Calculated properties

formula, symmetry, case, functional, remark, result
BaGe4O9, P321, "F on O's site, site 6g at 0.11 0.79 0.69", DFT-HSE06, -, (−/+) defect level above the top of the valence band 4.00 eV; (−/+) defect level below the bottom of the conduction band 1.20 eV
K₃Al₂As₃, #11, "C atom occupying an As lattice site, site 2e at 0.31 0.25 0.47", DFT-HSE06, further charges may be stable, (−/0) defect level above the top of the valence band 0.52 eV; (−/0) defect level below the bottom of the conduction band 1.57 eV
Zr(PO4)F, C2/c, interstitial Zr, DD-RSH-CAM, further charges may be stable, (3+/4+) defect level above the top of the valence band 4.59 eV; (3+/4+) defect level below the bottom of the conduction band 4.09 eV; (2+/3+) defect level above the top of the valence band 4.94 eV; (2+/3+) defect level below the bottom of the conduction band 3.74 eV; (+/2+) defect level above the top of the valence band 6.49 eV; (+/2+) defect level below the bottom of the conduction band 2.19 eV
Ba₃Sr₃Sb₂N₂, #194, C atom occupying a N lattice site, r²SCAN+rVV10 with HSE06 band edges, -, (−/0) defect level above the top of the valence band 0.84 eV; (−/0) defect level below the bottom of the conduction band 0.51 eV
Sc₂CF₂, #164, native C interstitial, DFT-HSE06, -, (0/+) defect level above the top of the valence band 1.13 eV; (0/+) defect level below the bottom of the conduction band 0.72 eV; (−/0) defect level above the top of the valence band 1.48 eV; (−/0) defect level below the bottom of the conduction band 0.37 eV; (2−/−) defect level above the top of the valence band 1.64 eV; (2−/−) defect level below the bottom of the conduction band 0.22 eV
Sr₂Si₂Se₅, #14, "P atom occupying a Se lattice site, site 4e at 0.09 0.08 0.94", r²SCAN+rVV10 with HSE06 band edges, -, (0/+) defect level above the top of the valence band 0.85 eV; (0/+) defect level below the bottom of the conduction band 2.00 eV; (−/0) defect level above the top of the valence band 0.89 eV; (−/0) defect level below the bottom of the conduction band 1.96 eV
SrZn₂(AsO₄)₂, #14, "As-site vacancy, site 4e at 0.45 0.7 0.06", DFT-HSE06, further charges may be stable, (+/2+) defect level above the top of the valence band 1.80 eV; (+/2+) defect level below the bottom of the conduction band 3.28 eV; (0/+) defect level above the top of the valence band 2.26 eV; (0/+) defect level below the bottom of the conduction band 2.81 eV; (−/0) defect level above the top of the valence band 2.78 eV; (−/0) defect level below the bottom of the conduction band 2.29 eV
β-Sr2SiO4, P21/c, "O vacancy, site 4e at 0.15 0.68 0.64", DFT-HSE06, further charges may be stable, (0/2+) defect level above the top of the valence band 3.54 eV; (0/2+) defect level below the bottom of the conduction band 2.80 eV
marcasite-type OsTe₂, -, Br atom occupying a Te lattice site, DFT-HSE06, -, (0/+) defect level above the top of the valence band 0.58 eV; (0/+) defect level below the bottom of the conduction band 0.54 eV; (−/0) defect level above the top of the valence band 0.96 eV; (−/0) defect level below the bottom of the conduction band 0.16 eV
ZnInGaO4, R3m, Fe on Ga's site, r²SCAN with HSE06 band edges, -, (0/+) defect level above the top of the valence band 1.36 eV; (0/+) defect level below the bottom of the conduction band 1.64 eV
Rb4ThMo4O16, C2/c, "N on O's site, site 8f at 0.06 0.44 0.37", r²SCAN with HSE06 band edges, further charges may be stable, (2+/3+) defect level above the top of the valence band 0.24 eV; (2+/3+) defect level below the bottom of the conduction band 4.91 eV; (+/2+) defect level above the top of the valence band 1.25 eV; (+/2+) defect level below the bottom of the conduction band 3.89 eV; (−/+) defect level above the top of the valence band 2.11 eV; (−/+) defect level below the bottom of the conduction band 3.04 eV
Sc₂SeS₂, #71, native Se interstitial, r²SCAN with HSE06 band edges, further charges may be stable, (2−/−) defect level above the top of the valence band 2.04 eV; (2−/−) defect level below the bottom of the conduction band 0.09 eV
Bi₂O₂(SO₄), #15, Sn atom occupying a Bi lattice site, r²SCAN with HSE06 band edges, -, (−/+) defect level above the top of the valence band 2.27 eV; (−/+) defect level below the bottom of the conduction band 1.76 eV
ZrOTe, #129, Cl atom occupying an O lattice site, r²SCAN+rVV10 with HSE06 band edges, further charges may be stable, (0/+) defect level above the top of the valence band 1.25 eV; (0/+) defect level below the bottom of the conduction band 0.04 eV
ScIn(BO₃)₂, #148, vanadium atom occupying a Sc lattice site, r²SCAN with HSE06 band edges, further charges may be stable, (+/2+) defect level above the top of the valence band 1.18 eV; (+/2+) defect level below the bottom of the conduction band 4.80 eV; (0/+) defect level above the top of the valence band 2.19 eV; (0/+) defect level below the bottom of the conduction band 3.79 eV; (−/0) defect level above the top of the valence band 4.41 eV; (−/0) defect level below the bottom of the conduction band 1.57 eV
CsCa(N₃)₃·H₂O, #2, F atom occupying an O lattice site, r²SCAN with HSE06 band edges, -, (−/+) defect level above the top of the valence band 2.33 eV; (−/+) defect level below the bottom of the conduction band 3.08 eV
Cd₃BeTe₄, #215, N atom occupying a Te lattice site, DFT-HSE06, -, (−/0) defect level above the top of the valence band 0.13 eV; (−/0) defect level below the bottom of the conduction band 1.97 eV
Ba₂LaAg₅S₆, #12, "F atom occupying a S lattice site, site 4i at 0.41 0 0.26", r²SCAN with HSE06 band edges, -, (−/+) defect level above the top of the valence band 1.46 eV; (−/+) defect level below the bottom of the conduction band 0.80 eV
AgAlSeS, #9, Se-site vacancy, r²SCAN with HSE06 band edges, -, (0/2+) defect level above the top of the valence band 0.84 eV; (0/2+) defect level below the bottom of the conduction band 1.85 eV; (−/0) defect level above the top of the valence band 2.20 eV; (−/0) defect level below the bottom of the conduction band 0.48 eV
GaAlN₂, #26, "N-site vacancy, site 2b at 0.5 0.34 0.87", r²SCAN with HSE06 band edges, further charges may be stable, (2+/3+) defect level above the top of the valence band 0.65 eV; (2+/3+) defect level below the bottom of the conduction band 3.73 eV; (+/2+) defect level above the top of the valence band 0.69 eV; (+/2+) defect level below the bottom of the conduction band 3.69 eV; (0/+) defect level above the top of the valence band 3.70 eV; (0/+) defect level below the bottom of the conduction band 0.67 eV
monoclinic Ga₂O₃, -, pair made of a S atom occupying an O lattice site and a Ga-site vacancy, PBE0, S_O–v_Ga(+5) may not be converged; S_O–v_Ga(+3) can rearrange into a lower defect; S_O–v_Ga can rearrange into a lower defect, (3+/5+) defect level above the top of the valence band 1.80 eV
MgSnAsP, I212121, Al on Mg's site, DFT-HSE06, -, (0/+) defect level above the top of the valence band 1.70 eV; (0/+) defect level below the bottom of the conduction band 0.02 eV
CdZn2Te3, Cc, Li on Cd's site, r²SCAN+rVV10 with HSE06 band edges, -, (−/0) defect level above the top of the valence band 0.06 eV; (−/0) defect level below the bottom of the conduction band 1.96 eV
tungstenite (WS₂), #194, pair made of an O atom occupying a S lattice site and a Re atom occupying a W lattice site, DFT-r2SCAN, -, (0/+) defect level above the top of the valence band 0.81 eV